DFT results

1. In2Au2Sn (010) surface in P21/m, 4.7 Å film: LDA (remark: doubtful: it includes the strain energy of another functional's geometry) surface energy 0.86 J/m²
2. In4HgTe3 in P2/c, (010) surface, 8.7 Å film: HSE06 (remark: doubtful: it includes the strain energy of another functional's geometry) surface energy 0.25 J/m²
3. InGaAl3Sb5 in Imm2: PBEsol mean electron mass 0.06 electron masses
4. Ag2V3S6Se in P31m, neutral Se-on-Ag antisite, 36-atom cell: HSE06 (remark: doubtful: the cells may differ in a second way, such as a distortion that only some of them made, so their differences needn't come from the stated change) density of states within about 0.4 eV of the Fermi level 0.379 states/eV per atom
5. MnFe4B2P in Fmmm, Cr substituting for Mn, 1 in 4: PBEsol substitution energy 0.35 eV
6. Zr4SnC2Se in P-6m2, neutral Se antisite on the C site (SeC), 32-atom cell: PBEsol (remark: doubtful) density of states within about 0.4 eV of the Fermi level 0.312 states/eV per atom
7. Li2MnSiO4 in Pmn21, Mn-site Fe (FeMn), 1 in 4: PBEsol calculated widest gap near the Fermi level 1.065 eV, calculated gap between filled and empty levels 0.259 eV
8. Sc4HfTiNb2Ge4 in I-42m: MS1 density of states within about 0.4 eV of the Fermi level 0.689 states/eV per atom